Calculated properties

1. D019 Ir3W, Ni substitutional on Ir, substitution level 1/18: SOGGA DOS within ~0.4 eV of E_F 0.596 states/eV per atom
2. FeCoAl2 (space group Pmma), Ge substituting for Al (next to 2 Co and 6 Fe), 1 in 16: DFT-r2SCAN (remark: doubtful: the cells may be in different spin or electronic states, so their differences needn't come from the stated change) DOS within ~0.4 eV of E_F 0.512 states/eV per atom, spin polarisation near the Fermi level 0.03 %, total spin moment per cell 2.416 μ_B, largest local magnetic moment (spin contribution) 1.885 μ_B
3. 2H-NbSe2 (space group P63/mmc), Ga substituting for Nb, 1 in 8: DFT (LDA) DOS within ~0.4 eV of E_F 0.540 states/eV per atom
4. tetragonal Ag8Hf (space group No. 139): DFT (LDA) DOS within ~0.4 eV of E_F 0.537 states/eV per atom
5. tetragonal Al4Ta2Sc (space group No. 139), W substitutional on Sc, substitution level 1/4: DFT-r2SCAN DOS within ~0.4 eV of E_F 0.415 states/eV per atom
6. orthorhombic AlPd4La (space group No. 65): HISS DOS within ~0.4 eV of E_F 0.270 states/eV per atom
7. cubic vanadium (space group No. 229), Ti at a substitutional site, 12.5% Ti substitution: DFT-r2SCAN DOS within ~0.4 eV of E_F 1.673 states/eV per atom
8. monoclinic Nb4Ta4AsP7 (space group No. 8), Hf substitutional on Ta (site 2 of 4), substitution level 1/8: r²SCAN+SOC DOS within ~0.4 eV of E_F 0.295 states/eV per atom
9. hexagonal Mg9Si5 (space group No. 176), Bi substitutional on Mg (11-fold site), substitution level 1/18: HSE03 DOS within ~0.4 eV of E_F 0.149 states/eV per atom
10. Cu2FeGeSe4 (space group Fmm2), Ga substituting for Ge, 1 in 4: DFT-PBEsol DOS within ~0.4 eV of E_F 0.426 states/eV per atom, total spin moment per cell 0.043 μ_B, largest local magnetic moment (spin contribution) 3.046 μ_B
11. cubic GaPtMo6 (space group No. 200), neutral missing Ga atom, 32 atoms per supercell: r²SCAN+D3(BJ)-ATM DOS within ~0.4 eV of E_F 0.763 states/eV per atom
12. Mg6Sn5Bi (space group C2/m), neutral Sn vacancy (site 1 of 3), 24-atom cell: DFT-PBEsol DOS within ~0.4 eV of E_F 0.407 states/eV per atom
13. monoclinic TiTa2O6 (space group No. 8): DFT-PBEsol DOS within ~0.4 eV of E_F 0.317 states/eV per atom
14. monoclinic Nb3Ta2Te4 (space group No. 8): DFT-PBEsol DOS within ~0.4 eV of E_F 0.610 states/eV per atom, arithmetic mean of the Voigt and Reuss shear moduli 45.47 GPa, modulus of elasticity (Hill average) 119.0 GPa, highest Γ-point phonon frequency of the simulation cell 240.3 1/cm, Poisson's ratio (Voigt–Reuss–Hill average) 0.308, aggregate compressional wave velocity V_P 4.045 km/s
15. orthorhombic Ti4SiN2 (space group No. 63), C substitutional on N, substitution level 1/12: r²SCAN+D3(BJ) DOS within ~0.4 eV of E_F 0.475 states/eV per atom
16. orthorhombic Cd3LaMg2 (space group No. 38): BLYP DOS within ~0.4 eV of E_F 0.620 states/eV per atom
17. ZrAgZnSn (space group Pmmm), Ge substituting for Sn, 1 in 8: BEEF-vdW DOS within ~0.4 eV of E_F 0.369 states/eV per atom
18. FeNi2GeO6 (space group R3), neutral Ge vacancy, 40-atom cell: DFT-PBEsol (remark: doubtful) DOS within ~0.4 eV of E_F 0.569 states/eV per atom, spin polarisation near the Fermi level -10.36 %, total spin moment per cell 8.496 μ_B, largest local magnetic moment (spin contribution) 3.674 μ_B
19. cubic Ni5CoS8 (space group No. 216), Se substitutional on S (next to 4 Ni), 6.25% Se substitution: DFT-HSE06 DOS within ~0.4 eV of E_F 0.302 states/eV per atom
20. tetragonal Ru4NbTi3 (space group No. 123): DFT-HSE06 DOS within ~0.4 eV of E_F 0.336 states/eV per atom
21. trigonal Al3Pt2 (space group No. 164): rSCAN DOS within ~0.4 eV of E_F 0.182 states/eV per atom
22. rhombohedral InNi3C (space group No. 166), Cl substitutional on C, substitution level 1/7: DFT-PBEsol DOS within ~0.4 eV of E_F 0.456 states/eV per atom
23. hexagonal InNi2CoSb (space group No. 187): DFT-r2SCAN DOS within ~0.4 eV of E_F 0.773 states/eV per atom
24. NiAs-type SnPt, Hf substitutional on Sn, substitution level 1/16: DFT-PBEsol DOS within ~0.4 eV of E_F 0.353 states/eV per atom
25. tetragonal HfCo2Si2 (space group No. 139), Ir substitutional on Hf, 20% Ir substitution: MVS DOS within ~0.4 eV of E_F 0.576 states/eV per atom
26. tetragonal SnPd5Se (space group No. 123), neutral missing Pd atom (12-fold site), 28 atoms per supercell: HISS DOS within ~0.4 eV of E_F 0.439 states/eV per atom
27. Sc3Te4 (space group Cmmm), Br substituting for Te (5-fold site), 1 in 16: DFT (LDA) DOS within ~0.4 eV of E_F 0.465 states/eV per atom
28. triclinic Al2Ga2N3As (space group No. 1), neutral missing Ga atom (site 3 of 4), 32 atoms per supercell: DFT-r2SCAN DOS within ~0.4 eV of E_F 0.124 states/eV per atom
29. orthorhombic CdMo4GeC2 (space group No. 38): DFT-r2SCAN DOS within ~0.4 eV of E_F 0.499 states/eV per atom
30. orthorhombic IrWNb6 (space group No. 38): DFT-PBEsol DOS within ~0.4 eV of E_F 0.658 states/eV per atom, arithmetic mean of the Voigt and Reuss shear moduli 86.05 GPa, modulus of elasticity (Hill average) 229.1 GPa, Poisson's ratio (Voigt–Reuss–Hill average) 0.331
31. Nb3Ru (space group Fm-3m), neutral C interstitial, 32-atom cell: DFT-r2SCAN DOS within ~0.4 eV of E_F 0.578 states/eV per atom
32. B2 VRu (space group Pm-3m), Zn substituting for V, 1 in 16: HSE12 DOS within ~0.4 eV of E_F 0.722 states/eV per atom